Calculated properties

formula	symmetry	system	method	remark	result
Nb4AgCu3O12	No. 1	-	GGA-PBEsol	-	energy of mixing ΔE_mix (reference states: CuNbO3 and AgNbO3, both in space group P21/c) 14.05 meV/atom
Al6InP4As3	No. 160	neutral phosphorus monovacancy (VP) (site 1 of 4), supercell size: 42 atoms	HSE	doubtful	total spin magnetic moment of the cell 0.500 μB; maximum atom-resolved spin moment 0.042 μB